free-standing ZrO2 slab (parent phase: monoclinic P21/c, orientation: (-111), cation layers: 5), 44 Å² surface cell, 2 × (one O swapped for 2 F) on each of the top and bottom faces
functional: one-shot HSE06 on r2SCAN+rVV10 orbitals and geometries
remark: not checked against measurements; the k-mesh can miss a band edge
bulk-referenced EA on the higher-vacuum-level side of the slab: 4.45 eV
electron affinity from the bulk CBM at the surface with the lower vacuum level: 3.66 eV

reduced-density amorphous InGaZnO4 (ρ = 5.53 g cm⁻³), In atom (with a share of the trapped electrons; neighbours O at 2.16, 2.19 and 2.21 Å; nearest metal Zn at 2.99 Å; 2.16 Å from the defect) at an O vacancy holding one H (charge -1; as H on metal; the missing O was bonded to 1 In, 1 Ga and 2 Zn; nearest metals Ga at 1.9 Å, Zn at 2.0 Å, In at 2.2 Å, Zn at 2.7 Å and Ga at 3.5 Å)
functional: DFT-r2SCAN
remark: a learned potential made the glass; it may ionize in a larger cell; metals trap two of the electrons, and in HSE06 such forms are almost never as stable as charge +1
Δn_s in the atomic sphere relative to the same atom without the defect: 0.27

monolayer HfSe2 on monolayer ZrSe2 (parallel, AbC AbC stacking), atomic planes listed from the bottom, A/B/C for anions, layers strained to share one in-plane unit cell
functional: DFT (LDA)
remark: not checked against measurements; rough, as the gap is nearly or fully closed
valence-band maximum (VBM) vs. vacuum above the slab: -5.543 eV
conduction band edge E_c relative to the vacuum level on the upper side: -5.407 eV

gallium mononitride [P6_3mc], ordered alloy formed by replacing 1 out of every 2 Ga atoms with In, wurtzite-type, uncharged GaInN2 cell in space group P3m1 with full (0001) monolayers of In, [0001] tensile loading with all other stresses relaxed to zero
functional: DFT-r2SCAN
remark: not checked against measurements; earlier instabilities weren't tested
tensile σ_ideal (first true-stress peak): 29.9 GPa
engineering strain corresponding to the ideal tensile strength: 15 %
relative change in theoretical tensile strength σ_th vs. the pure host: -13.5 %

symmetric [1-10] tilt grain boundary on the (112) plane of C11b MoSi2 containing P in place of Mo, 2.44 at/nm² of solute
functional: PBEsol + Landauer transport
remark: the same calculation in r2SCAN missed its lab check on pure metals' clean boundaries; may not be converged; sensitive to the cell, as the crystal has few channels
solute-induced increase in specific grain boundary resistance: 10.8 fΩ m²
Sharvin-corrected specific resistance: 24.5 fΩ m²
electron reflection coefficient R (mean): 78.0 %
G/A (Landauer): 0.03179 ×10¹⁵ S/m²

gaseous MnI(CO)3⁺, cation of: tricarbonyliodomanganese
functional: ωB97M-V//ωB97X-D3(BJ)
spin multiplicity of the lowest electronic state: 6

w-Al0.67Sc0.33N(0001) capacitor (Ta(110) electrodes, shorted, V = 0), 8 cation planes thick, ordered alloy with zigzag chains of the rarer cation, bcc Ta strained to fit the film, single domain, at the interface that the polarization points toward
functional: r2SCAN+rVV10
remark: not checked against measurements; the electrode is strained by up to 5.2%; an interface reacted
out-of-plane separation Δz between the film's outermost cations and the electrode's terminating plane: 2.44 angstrom
corrugation of the electrode plane nearest the film: 0.53 angstrom
electrode Bader charge (half nearest the interface): -0.67 e/nm²
mean N Bader charge (outermost N sites of the film): -2.22 e
max. height of film N above the film's terminating cation layer: -0.42 angstrom

Ge(100)-(2×1), with one H on each dimer atom, reaction SiH3Me → SiH2Me* + H* (SiH3Me = methylsilane), 1.28 nm² cell, gas at 10 Pa
functional: transition-state theory on HSE06-D3(BJ)//r2SCAN+rVV10
remark: r2SCAN+rVV10 missed its lab check on sticking probabilities; the product can fall back, so it assumes a further step that takes 1 s; with estimated vibrations
log10 of the site-normalized net reaction rate in s⁻¹ at 150 °C, with competing channels neglected: -17.0
log10 of the site-normalized net reaction rate in s⁻¹ at 250 °C, with competing channels neglected: -13.4
log10 of the site-normalized net reaction rate in s⁻¹ at 350 °C, with competing channels neglected: -10.9
log10 of the site-normalized net reaction rate in s⁻¹ at 450 °C, with competing channels neglected: -9.4

monolayer GeSe in the SnS structure, ε_biaxial = +2%, optimised from a polar initial guess
functional: PBEsol with spin-orbit coupling
remark: not checked against measurements
valence band maximum relative to the vacuum above (at 0.79 of the way from Γ to X): -4.631 eV
conduction band minimum relative to the vacuum above (at 0.79 of the way from Γ to X): -3.584 eV

H transfer from adsorbed SiHF3 to the Si/Ti-terminated C54-TiSi2(131) surface (unit cell with a < b < c) to give SiF3* and H*
functional: harmonic transition-state theory on RPBE//rev-vdW-DF2
remark: no saddle, as the path falls straight to the products
log₁₀ of the forward rate constant k_f (s⁻¹) at 200 °C: 12.8
log₁₀ of the forward rate constant k_f (s⁻¹) at 300 °C: 12.8
log₁₀ of the forward rate constant k_f (s⁻¹) at 400 °C: 12.7
log10 of the reverse rate constant in s⁻¹ at 300 °C, per site at unit coverages: 10.9
log₁₀ of the surface reaction probability per collision from the gas phase at 300 °C: -0.3

amorphous InZnO_x (In/Zn = 1/2), In atom (bonded to 6 O at 2.10 to 2.40 Å), quenched sample no. 2, free of defects
functional: r2SCAN with semicore states
remark: such values missed their lab check, which had only other elements; a learned potential made the glass
¹¹⁵In quadrupolar coupling constant C_Q: -245 MHz

molybdenite (moly disulfide) [P6_3/mmc], C_Mo
functional: DD-RSH-CAM
trap level E_t − E_v (0/-1): 0.48 eV
trap depth E_c − E_t (0/-1): 0.99 eV
trap level E_t − E_v (-1/-2): 1.15 eV
trap depth E_c − E_t (-1/-2): 0.31 eV